Calculated properties

GaN, V_Ga center, charge -2, spin 1/2, about Cs symmetry, nucleus: Ga with 4 N at 1.95 to 1.96 Å, 3.49 Å from the atom with the most spin by PBEsol on HSE06 geometries -> ⁶⁹Ga quadrupolar coupling constant CQ 2.47 MHz, spin density integrated over the atom's Voronoi cell -0.001 electrons
GaInO4Zn (space group P2/m, No. 10), N_O–F_O pair, Ga and Zn ordered in rows, charge +1, spin 1/2, on the O site with 2 Ga and 2 Zn at a mean 2.03 Å and the O site with 3 In and 1 Zn at a mean 2.12 Å, about Cs symmetry, nucleus: Ga with 4 O at 1.87 to 2.21 Å and 1 N at 1.92 Å, 1.92 Å from the atom with the most spin, mean of 2 alike by PBEsol on HSE06 geometries -> ⁶⁹Ga quadrupolar coupling constant CQ 20.5 MHz, spin density integrated over the atom's Voronoi cell -0.006 electrons
β-Ga2O3 (space group C2/m, No. 12), N_O–N_O pair, charge -1, spin 1/2, on the O site with 3 Ga at a mean 1.87 Å and the O site with 3 Ga at a mean 1.87 Å, about C2h symmetry, nucleus: Ga with 1 N at 1.85 Å and 3 O at 1.85 to 1.88 Å, 1.85 Å from the atom with the most spin, mean of 4 alike by DD-PBE0 on HSE06 geometries (remark: this charge is never the stable one) -> ⁶⁹Ga quadrupolar coupling constant CQ -27.7 MHz, spin density integrated over the atom's Voronoi cell -0.001 electrons